Calculated properties

Task: estimate the HSE06 result for Cs2SrF4 (I4/mmm).
Answer: formation energy -3.29 eV/atom

Task: estimate the SCAN+rVV10 result for C4 Mo1 Ta4 (I4/m, no. 87).
Answer: formation energy -0.58 eV/atom

Q: What does r2SCAN give for Pd1 Sn1 Zr1 (P63mc, no. 186)?
A: The formation energy is -0.79 eV/atom.

Task: estimate the MACE-MPA-0 (machine-learned potential) result for Ge4Si (R3m).
Answer: formation energy 0.01 eV/atom

Task: estimate the r2SCAN+rVV10 result for CoAuP (P4/nmm).
Answer: formation energy -0.06 eV/atom

Task: estimate the PBEsol result for Cl1 F1 Rb1 (I4/mmm, no. 139).
Answer: formation energy -1.88 eV/atom

Q: What does rev-vdW-DF2 give for In5P2Sb3 (R3m) (remark: doubtful: it includes the strain energy of another functional's geometry)?
A: The formation energy is -0.06 eV/atom.

Q: What does LAK give for In4PBiSb2 (R3m) (remark: doubtful: it includes the strain energy of another functional's geometry)?
A: The formation energy is -0.25 eV/atom.

Task: estimate the PBEsol result for F3 Li2 Rb1 (Immm, no. 71).
Answer: formation energy -2.84 eV/atom

Q: What does rVV10 give for Se2I (C2/m)?
A: The formation energy is -0.13 eV/atom.

Task: estimate the OFR2 result for NbRuSb half-Heusler.
Answer: formation energy -0.47 eV/atom

Q: What does r2SCAN give for ordered In0.75Al0.25P0.75As0.25 (Amm2, no. 38)?
A: The formation energy is -0.45 eV/atom.

Q: What does r2SCAN give for InGaAl3P5 (R3m)?
A: The formation energy is -0.61 eV/atom.

Q: What does r2SCAN give for Cl4 In1 K1 (I41/a, no. 88)?
A: The formation energy is -1.70 eV/atom.

Q: What does PBEsol give for Ni1 V1 (P21/m, no. 11)?
A: The formation energy is -0.19 eV/atom.

Task: estimate the LDA result for ordered Mg0.5Cd0.5Sc4Zr (I4/mmm, no. 139) (remark: doubtful: it includes the strain energy of another functional's geometry).
Answer: formation energy -0.02 eV/atom

Q: What does PET-MAD-S 1.6 (machine-learned potential) give for Pb3SnS2Se2 (Cmmm)?
A: The formation energy is -0.62 eV/atom.

Task: estimate the WC result for Mo2 Si6 Zr1 (C222, no. 21).
Answer: formation energy -0.53 eV/atom

Task: estimate the r2SCAN result for Ba1 In2 (P63/mmc, no. 194).
Answer: formation energy -0.64 eV/atom

Task: estimate the N12 result for ordered Cd0.2Hg0.8Se0.4Te0.6 (I-4m2, no. 119).
Answer: formation energy -0.19 eV/atom

Q: What does AM05 give for Au1 Co2 Zr2 (Immm, no. 71) (remark: doubtful: it includes the strain energy of another functional's geometry)?
A: The formation energy is -0.39 eV/atom.

Task: estimate the r2SCAN result for Zr2Pt2GeSn (R3m).
Answer: formation energy -1.13 eV/atom

Task: estimate the r2SCAN result for B2 Mg1 S1 Se3 (Cm, no. 8).
Answer: formation energy -0.52 eV/atom

Task: estimate the optPBE-vdW result for Ag1 Ga1 Y2 (Fm-3m, no. 225).
Answer: formation energy -0.51 eV/atom

Task: estimate the TM result for Pd4AuIn (C2/m).
Answer: formation energy -0.35 eV/atom

Q: What does rVV10 give for ordered Zr3Se0.5S1.5 (Amm2, no. 38)?
A: The formation energy is -1.23 eV/atom.

Q: What does SCAN give for Cd1 K4 P2 (R-3m, no. 166)?
A: The formation energy is -0.46 eV/atom.

Task: estimate the LDA result for Ca1 O6 Ru1 Sr2 (I4/m, no. 87) (remark: doubtful: it includes the strain energy of another functional's geometry).
Answer: formation energy -2.53 eV/atom

Task: estimate the LAK result for Au1 Ca2 Pd1 (P4/mmm, no. 123).
Answer: formation energy -0.76 eV/atom

Q: What does MS-PBEl give for BaSr3SiGe3 (Pmm2) (remark: doubtful: it includes the strain energy of another functional's geometry)?
A: The formation energy is -0.56 eV/atom.

Task: estimate the PET-OMat-S (machine-learned potential) result for C3 Ti2 V2 (I4/mmm, no. 139).
Answer: formation energy -0.65 eV/atom

Task: estimate the PBEsol result for Ag2 Au1 Br1 Se3 Te1 (Cm, no. 8).
Answer: formation energy -0.06 eV/atom